DFT results

According to LAK, ordered Cu<sub>2</sub>ZnSn<sub>0.5</sub>Ge<sub>0.5</sub>Se<sub>4</sub> (Amm2, #38) (remark: doubtful: it includes the strain energy of another functional's geometry) has an excess enthalpy over a mechanical mixture of I-42m Cu<sub>2</sub>ZnSnSe<sub>4</sub> and I-42m Cu<sub>2</sub>ZnGeSe<sub>4</sub> of 3.577 meV/atom.